compound	space group	case	method	remark	result
wurtzite AlN	P6$_3$mc, hexagonal	(Ca$_{\mathrm{Al}}$–V$_{\mathrm{N}}$) defect complex, charge -1, spin 1/2, about C1 symmetry, nucleus: Al with 3 N at 1.88 to 1.94 Å, 3.17 Å from the atom with the most spin	HSE	-	integrated spin magnetization in the atom's Voronoi volume 0.127 electrons; s-orbital spin population in the atom's PAW sphere 0.013 electrons; spin-up minus spin-down p occupation in the atom's PAW sphere 0.023 electrons; atomic d spin population ρ$_d$ (PAW sphere) 0.008 electrons
aqueous Si–N cleavage of the Si(NHSiH$_3$)$_2$(NH$_2$)-NHSiH$_3$ cluster model of SiN_x with water as the reactant and NH$_3$ as the promoter	-	3 additional explicit water molecules, 1 M etchant, associative mechanism	r²SCAN-D4/SMD//B3LYP-D4	this method missed its lab check	Int3 adduct free energy vs. free reactants (25 °C) 46.8 kJ mol⁻¹; ΔG(INT4) vs. separated reactants (adduct, 25 °C) 35.7 kJ mol⁻¹; relative Gibbs energy of transition state 5 (Si–N scission, 25 °C, separated reactants = 0) 40.1 kJ mol⁻¹; G(product complex) − G(separated reactants) at 25 °C -26.3 kJ mol⁻¹
OH-terminated α-cristobalite SiO$_2$(101), 4.9 single SiOH/nm²	-	reaction O-Cr(acac)2* + H2O → O-Cr(OH)(acac)* + Hacac (co-reactant's ligand exchange; following O-H* + Cr(acac)3 → O-Cr(acac)2* + Hacac; the grafted Cr is bonded to one O and one OH of the surface), 1.63 nm² surface cell	r²SCAN+rVV10	-	ZPE shift of the initial-state adsorption energy (before reaction) 0.13 eV; change in the reaction energy on including ZPE, for separated reactants going to separated products 0.06 eV
IrSi	Pnma	He trapped at a vacancy of Si, He next to 6 Ir and 2 Si	r²SCAN	rough, from a coarse k-mesh	V$_{rel}$ 0.1 Å3
BaSnO$_3$ (100)	Pm$\bar{3}$m, cubic	cubic perovskite structure, 16.5 Å slab, relaxed in the 1×1 cell, cut between atomic planes 2.07 Å apart, with Ba and O outermost on one side and Sn and O on the other, on the side cut with Ba and O outermost, for the O atom 2.06 Å below the outermost atom	r²SCAN	may depend on the slab's thickness	z − z$_{bulk}$ (z along the outward surface normal) -0.01 Å; lateral atomic relaxation from the bulk-truncated position 0.00 Å; Bader charge -1.39 e; minimum O-Sn distance 2.067 Å
amorphous phase of InGaZnO$_4$	-	one Ar atom, at one cell's bottleneck, in a ring of 3 Ga, 2 In and 5 O atoms, centred 1.79 Å from the nearest atom of the undisturbed glass, closest contact Ar to O 2.47 Å	PBE0-D3(BJ) on r²SCAN+rVV10 geometries	not checked against measurements; a learned potential made the glass; bonds of the glass change; a lower path may be missing	E$_{TS}$ − E$_{gas}$ for permeation (TS: highest point of the easiest path through the glass, gas: free-gas reference state) 4.95 eV; migration barrier from the lowest-energy site to the highest saddle point on the most favorable path through the glass 4.25 eV
subsurface interstitial H under the Si/Ti-terminated TiSi(210) surface	-	axes b < c < a, 1.0 H atoms/nm², most stable site up to 2.15 Å deep	rev-vdW-DF2	this method missed its lab check on pure metals	incorporation energy of H with μ_H = ½ E(H$_2$) (gas-phase molecule, negative if exothermic) -0.17 eV; energy relative to the H adatom 0.08 eV
a-In-Ga-O (cation ratio In:Ga = 2:1)	-	Ga atom (neighbours O at 1.84, 1.88, 1.88 and 1.91 Å; nearest metal In at 3.17 Å), defect-free, melt-quenched sample 6	LAK ΔSCF on r²SCAN geometries	not checked against measurements; a learned potential made the glass	Ga 2p chemical shift in binding energy, referenced to the average of all Ga sites in the defect-free film 0.01 eV
fcc Rh Σ5 (001) twist grain boundary containing Nb	-	solute coverage of one atom per 0.72 nm²	RPBE	only its sign in r2SCAN was checked against measurements	effect of solute on work of separation, per solute atom, Rice-Wang (positive = cohesion-enhancing, negative = embrittling), ground-state solute site on either fracture surface -0.21 eV
polar orthorhombic (Pca21) HfO2 with Al on 12.5% of the cation sites and compensating vacancies on 3.12% of the O sites	-	(111) film at 0% biaxial strain, one quasi-random Hf28Al4O62 cell, uniform polarization reversal with the polar and spacer layers swapping roles	r²SCAN+rVV10	not checked against measurements; a more distorted form of the stress-free polar phase is lower	ΔE between final and initial polarization states, E$_{final}$ − E$_{initial}$, with dopants kept on their original sites -23.0 meV per formula unit; switched charge density along c divided by two (P$_s$) 32.8 μC cm⁻²; out-of-plane spontaneous polarisation 19.1 μC cm⁻²
Al3Li	Pm-3m	interstitial O next to a vacancy of Al	r²SCAN + defect scattering theory	not checked against measurements	residual resistivity per atomic percent in the dilute limit 12.3 μΩ cm per at.%
isolated Bi atom on the clean (10$\bar{1}$0) surface of wurtzite-phase ZnO	-	not reacted with the substrate	GGA-PBEsol	the same calculation in r2SCAN+rVV10 missed its lab check	adatom binding energy E$_b$, free-atom reference (positive = bound) 1.65 eV
polar orthorhombic (Pca21) HfO$_2$ with Y on 6.25% of the cation sites and compensating vacancies on 1.56% of the O sites	-	(001)-oriented film at +2% epitaxial strain, biaxial, one Hf$_{30}$Y$_2$O$_{63}$ special quasirandom structure, uniform switching in which polar layers become spacers and vice versa	r²SCAN+rVV10	not checked against measurements; the path passes a structure below both polar states; probably an upper bound	switching barrier E$_b$ 20.6 meV per formula unit
clean Cu(100) surface	-	Si atom (in ClH2Si; bonded to 2 H and Cl, and to 2 Cu of the surface) of reacted SiH2Cl2 (split into ClH2Si (on Cu) and Cl (on Cu)), surface coverage 0.99 nm⁻²	r²SCAN ΔSCF on r²SCAN+rVV10 geometries	not checked against measurements; other products may be lower	vacuum-referenced Si 2p3/2 binding-energy shift (work function of the adsorbate-free surface added) vs. gas-phase SiH$_2$Cl$_2$ (Si bonded to 2 H and 2 Cl) -3.86 eV; initial-state ΔBE of Si 2p3/2 (reference: Si bonded to 2 H and 2 Cl in SiH$_2$Cl$_2$ vapor, work function of the adsorbate-free surface added) -0.56 eV; final-state (screening) part of the Si 2p3/2 shift (relative to Si bonded to 2 H and 2 Cl in gaseous SiH2Cl2, after adding the adsorbate-free surface's work function) -3.30 eV
reaction Pt(MeCp)(CH3)3(g) + 41/2 O3(g) → Pt(s) + 9 CO2(g) + 11/2 H2(g) + 41/2 O2(g) + 5/2 H2O(g)	-	-	r²SCAN+rVV10//rev-vdW-DF2	this method missed its lab check, putting depositions too far uphill	ZPE-uncorrected reaction energy (electronic energies only) -77.79 eV; reaction free energy ΔG(T = 200 °C, p$_i$ = 1 bar for each gas) -88.57 eV; reaction free energy ΔG(T = 300 °C, p$_i$ = 1 bar for each gas) -90.70 eV; reaction free energy ΔG(T = 400 °C, p$_i$ = 1 bar for each gas) -92.80 eV
reconstructed clean β-Si$_3$N$_4$(0001) surface after replacement of 2.0 N atoms per nm² with 3 Br each	-	removal of one surface atom as SiBr4(g), 1.50 nm² surface cell	HSE06//r²SCAN+rVV10	not checked against measurements; a rebuilt layer, which a real surface needn't reach; an upper bound	minimum removal energy over the sites sampled, any ligands coming from the surface 8.61 eV